DFT results

| formula | space group | method | result |
|---|---|---|---|
| Ba-Sr-Ca-Zn compound BaSr2CaZn | #123 | r2SCAN | resistivity × MFP, worst axis 47.6 ×10⁻¹⁶ Ω m²; degree of transport spin polarisation 69 % |
| copper phosphide Cu5P | #65 | r2SCAN | resistivity × MFP, worst axis 10.9 ×10⁻¹⁶ Ω m² |
| Y2CoP | Amm2 | r2SCAN | resistivity × MFP, worst axis 36.6 ×10⁻¹⁶ Ω m² |
| Ti-Ni-Rh compound Ti4Ni3Rh | #166 | r2SCAN | resistivity × MFP, worst axis 11.5 ×10⁻¹⁶ Ω m²; degree of transport spin polarisation 0.0 % |
| Ba-Cu-Ga compound BaCu2Ga | #59 | r2SCAN | resistivity × MFP, worst axis 38.3 ×10⁻¹⁶ Ω m² |
| Y4B3C4 | #2 | r2SCAN | resistivity × MFP, worst axis 78.5 ×10⁻¹⁶ Ω m² |
| Ca7Si3N2 | #10 | r2SCAN | resistivity × MFP, worst axis 300 ×10⁻¹⁶ Ω m² |
| Y-Mn-Fe compound YMn9Fe3 | #12 | r2SCAN | resistivity × MFP, worst axis 28.9 ×10⁻¹⁶ Ω m²; degree of transport spin polarisation 17 % |